Calculated properties

[mBJ] Si2Ge3 (R3m), 6 GPa: theoretical E_gap = 1.0 eV; vs measured: Si0.4Ge0.6 (alloy, amorphous): optical gap 1.41 eV (film, hydrogenated alloy)
[vdW-DF] InFeRuNb (F-43m), +1.5% equibiaxial strain in (001): average volume per atom = 16 Å³ per atom
[r2SCAN meta-GGA] Sn2Ir2Mg (P-3m1): theoretical E_gap = 0.0 eV
[DFT-LDA] ZrCdN2 (I4_1/amd): effective mass of electrons = 0.22 m0
[BEEF-vdW] FeMnGe2 (P4/mmm), P4/mmm configuration, 33% heteroatomic pairs (remark: doubtful: it includes the strain energy of another functional's geometry): total energy with respect to the P4/mmm configuration with 67% unlike-atom pairs = 4.604 meV/atom
[DFT (PBEsol)] GaAl3Fe12 (Imm2), FM: cell length a = 5.105 Å, length of lattice vector b = 8.232 Å, c = 8.840 Å, ρ = 7.339 g/cc, average nearest-neighbour interatomic distance = 2.470 Å
[HLE16] AlPSiS (P3m1): effective mass of electrons = 0.50 m0
[PET-OMat-S (machine-learned potential)] CuAg2Ta (P4/mmm): formation energy from the elements = 0.2 eV/atom
[HSE06 hybrid DFT] Cu2Sr2O5 (Pbam), uniaxial strain ∥ [001]: -1%: energy relative to the unstrained structure = 0.795 meV/atom, σ (uniaxial, tension positive) = -2.061 GPa
[SevenNet-l3i5+D3(BJ) (machine-learned potential)] Hf2SiGeO8 (I-4m2): G_VRH = 93.98 GPa, polycrystalline Young's modulus (Hill) = 246.9 GPa, elastic stiffness coefficient c11 = 398.8 GPa, elastic stiffness coefficient c12 = 80.29 GPa, elastic stiffness coefficient c13 = 147.0 GPa, elastic stiffness coefficient c33 = 458.3 GPa
[DFT (PBEsol)] Mg4TeSeS10 (P-1), at 1 GPa: theoretical E_gap = 0.0 eV
[r²SCAN-L] Ru6CoCu (Pm-3) (remark: doubtful: it includes the strain energy of another functional's geometry): formation energy from the elements = 0.4 eV/atom
[r2SCAN meta-GGA] TaLaMg2O6 (R-3): strong-absorption onset (α = 10 μm⁻¹) = 4.954 eV, R(589 nm) = 12.06 %, refractive index n (λ = 589 nm) = 2.064, extinction coefficient k at 589 nm = 0.000, refractive index n (λ = 193 nm) = 2.136, extinction coefficient k at 193 nm = 1.069
[optB88-vdW] Pb2Cd3SnS6 (P3m1): theoretical lowest direct band-gap energy E_dir = 0.751 eV
[LAK] Co2LaB2 (I4/mmm), uniaxial strain ∥ [001]: +3%: density of states within about 0.2 eV of the Fermi energy = 0.435 states/eV per atom
[optB88-vdW] V2ZnS6 (C2/m) (remark: doubtful): density of states within about 0.2 eV of the Fermi energy = 0.518 states/eV per atom